DFT results

formula  space group  system  theory  work function [eV]
Ga2TeSe  R-3m  (11-20) surface, 5.9 Å film  DFT-PBEsol  4.65